{"formula": "orthorhombic ScCu2Zn2Ga intermetallic", "sg": "Cmmm, No. 65", "xc": "r2SCAN meta-GGA", "ΔEf [eV per atom]": -0.32}
{"formula": "tetragonal Cs2AgSnBr4Cl2", "sg": "I4/mmm, No. 139", "xc": "r2SCAN meta-GGA", "ΔEf [eV per atom]": -1.38}
{"formula": "tetragonal Tl3AlF6 (thallium hexafluoroaluminate)", "sg": "I4/mmm, No. 139", "xc": "HSE06 hybrid DFT", "ΔEf [eV per atom]": -2.55}
{"formula": "hexagonal tantalum molybdenum selenide (TaMoSe4)", "sg": "P-6m2, No. 187", "xc": "optB86b-vdW", "ΔEf [eV per atom]": -0.74}
{"formula": "rhombohedral Sc2CN", "sg": "R-3m, No. 166", "xc": "r2SCAN meta-GGA", "ΔEf [eV per atom]": -1.17}
{"formula": "rhombohedral Ba2ZnTeO6", "sg": "R-3m, No. 166", "xc": "r2SCAN+rVV10", "ΔEf [eV per atom]": -2.29}
{"formula": "tetragonal barium copper antimonide (BaCu2Sb2)", "sg": "P4/nmm, No. 129", "xc": "r2SCAN+rVV10", "ΔEf [eV per atom]": -0.56}
{"formula": "Na5As2H", "sg": "R3m", "xc": "GGA-PBEsol", "ΔEf [eV per atom]": -0.34}
{"formula": "wurtz-stannite AgCd2GaSe4", "sg": "Pmn2_1, No. 31", "xc": "HSE06+D3", "ΔEf [eV per atom]": -0.61}
{"formula": "trigonal ThZnSbP", "sg": "P3m1, No. 156", "xc": "HSE06 hybrid DFT", "ΔEf [eV per atom]": -0.76}
{"formula": "ThB2P2O10", "sg": "Cc", "xc": "r2SCAN meta-GGA", "ΔEf [eV per atom]": -2.80}
{"formula": "hexagonal CaCuZn4 intermetallic", "sg": "P-6m2, No. 187", "xc": "r2SCAN meta-GGA", "ΔEf [eV per atom]": -0.25}
{"formula": "tetragonal Ba5Nb2Pd4 intermetallic", "sg": "P4/mmm, No. 123", "xc": "GGA-PBEsol", "ΔEf [eV per atom]": -0.17}
{"formula": "monoclinic sodium lead oxide (Na2Pb2O3)", "sg": "C2/c, No. 15", "xc": "r2SCAN meta-GGA", "ΔEf [eV per atom]": -1.41}
{"formula": "orthorhombic Tl2Te2Br", "sg": "Immm, No. 71", "xc": "r2SCAN+rVV10", "ΔEf [eV per atom]": -0.46}
{"formula": "CaSiN2", "sg": "I-42d", "xc": "r2SCAN+rVV10", "ΔEf [eV per atom]": -1.50}